DFT results

We ran LDA on r²SCAN+rVV10 geometries on the Ru/o-Hf$_{0.5}$Zr$_{0.5}$O$_2$/Ru stack in short circuit ((111)-oriented Pca2_1 film, (0001)-oriented metal) (6 cation planes thick, ordered alloy, hcp Ru strained to fit the film, abrupt single-domain model, polarization counted from cubic fluorite, with W in place of the metal of the electrode's first plane at its top interface, polarized away from the top interface) (remark: the same calculation in HSE06 missed its lab check) and found that its electron barrier (interface that the polarization points away from) is 1.27 eV, its electron barrier (interface that the polarization points toward) is 1.71 eV, its hole barrier (interface that the polarization points away from) is 2.68 eV and its hole barrier (interface that the polarization points toward) is 2.24 eV.

We ran PBEsol with a finer k-mesh on r²SCAN+rVV10 geometries on a short-circuited VN(111)/Zn$_{0.67}$Mg$_{0.33}$O(0001)/VN(111) capacitor with a wurtzite film and N-terminated electrodes (8 cation planes thick, ordered alloy with zigzag chains of the rarer cation, rock-salt VN strained to fit the film, abrupt single-domain model) (remark: the same calculation in HSE06 missed its lab check; an electrode reconstructed; a band edge may be pinned at the Fermi level) and found that its electron barrier (interface that the polarization points away from) is 0.05 eV, its electron barrier (interface that the polarization points toward) is 0.44 eV, its hole barrier (interface that the polarization points away from) is 1.57 eV and its hole barrier (interface that the polarization points toward) is 1.18 eV.

When a shorted capacitor of tetragonal (P4mm) PbTiO3 (001) between RuO2-ended SrRuO3(001) electrodes (17 cation planes thick, ending in PbO, cubic perovskite SrRuO3 strained to fit the film, abrupt single-domain model, with La in place of all the outermost cations at its top interface, polarized away from the top interface, reached by spontaneous reversal from the opposite polarity) is calculated with HSE06 band edges on the r²SCAN+rVV10 line-up (remark: this method missed its lab check; sensitive to spin; carriers spilled into the film in r2SCAN+rVV10, so barriers and fields reflect a pinned band edge, not the interface), the electron barrier (interface that the polarization points away from) is 1.26 eV, the electron barrier (interface that the polarization points toward) is 0.42 eV, the hole barrier (interface that the polarization points away from) is 1.65 eV and the hole barrier (interface that the polarization points toward) is 2.49 eV.

We ran spin-polarized r²SCAN+rVV10 on geometries relaxed without spin on a ferroelectric Pca2_1 Hf$_{0.5}$Zr$_{0.5}$O$_2$(001) film sandwiched between Ti-terminated TiN(111) electrodes under short-circuit conditions (8 cation planes thick, ordered alloy, rock-salt TiN strained to fit the film, abrupt single-domain model, polarization counted from cubic fluorite, with 1/2 O removed for each outermost cation at its top interface, polarized away from the top interface) (remark: the same calculation in HSE06 missed its lab check; the film became distorted at an interface) and found that its electron barrier (interface that the polarization points toward) is 0.40 eV.

When a ferroelectric Pca2_1 Hf$_{0.5}$Zr$_{0.5}$O$_2$(001) film sandwiched between O-terminated RuO$_2$(100) electrodes under short-circuit conditions (8 cation planes thick, ordered alloy, rutile RuO2 strained to fit the film, abrupt single-domain model, polarization counted from cubic fluorite, with 1 O removed for each outermost cation at its top interface, polarized toward the top interface) is calculated with TASK on r²SCAN+rVV10 geometries (remark: the same calculation in HSE06 missed its lab check; an electrode reconstructed), the electron barrier (interface that the polarization points away from) is 4.11 eV, the electron barrier (interface that the polarization points toward) is 2.78 eV, the hole barrier (interface that the polarization points away from) is 1.24 eV and the hole barrier (interface that the polarization points toward) is 2.58 eV.

When tetragonal (P4mm) BaTiO$_3$(001) sandwiched between short-circuited Fe(001) electrodes (16 cation planes thick, ending in TiO2 below and BaO above, bcc Fe strained to fit the film, abrupt single-domain model, polarized away from the top interface, reached by spontaneous reversal from the opposite polarity) is calculated with LDA on r²SCAN+rVV10 geometries (remark: the same calculation in HSE06 missed its lab check; carriers spilled into the film in r2SCAN+rVV10, so barriers and fields reflect a pinned band edge, not the interface), the electron barrier (interface that the polarization points away from) is -0.13 eV, the electron barrier (interface that the polarization points toward) is -0.18 eV, the hole barrier (interface that the polarization points away from) is 1.91 eV and the hole barrier (interface that the polarization points toward) is 1.95 eV.

We ran TASK on r²SCAN+rVV10 geometries on a ferroelectric Pca2_1 Hf$_{0.5}$Zr$_{0.5}$O$_2$(001) film sandwiched between Hf-terminated HfN(111) electrodes under short-circuit conditions (8 cation planes thick, ordered alloy, rock-salt HfN strained to fit the film, abrupt single-domain model, polarization counted from cubic fluorite) (remark: the same calculation in HSE06 missed its lab check; the electrode is strained by up to 5.3%; the film became distorted at an interface) and found that its electron barrier (interface that the polarization points toward) is 0.53 eV.

We ran HSE06 band edges on the r²SCAN+rVV10 line-up on a shorted capacitor of wurtzite Ga0.67Sc0.33N (0001) between C-ended TiC(111) electrodes (8 cation planes thick, ordered alloy with zigzag chains of the rarer cation, rock-salt TiC strained to fit the film, single domain) (remark: this method missed its lab check; the electrode is strained by up to 6.3%; an electrode reconstructed; an interface reacted) and found that its electron barrier (interface that the polarization points away from) is 1.78 eV, its electron barrier (interface that the polarization points toward) is 1.96 eV, its hole barrier (interface that the polarization points away from) is 2.55 eV and its hole barrier (interface that the polarization points toward) is 2.37 eV.